DFT results

TASK run on O_i point defect near the interface of a-HfO2 on a-In2O3, located 0.0 Å from interface 1 within a-HfO2, at q = +2 bonded to 1 Hf + 2 O, at q = -2 bonded to 2 Hf + 1 In (remark: one site in one model; a metastable level in HSE06; not converged with the cell's size; the same calculation in HSE06 missed its lab check) finished: thermodynamic charge-state transition energy (0/-1) measured from the valence band top of amorphous In2O3 = 1.34 eV, thermodynamic charge-state transition energy (-1/-2) measured from the valence band top of amorphous In2O3 = 0.72 eV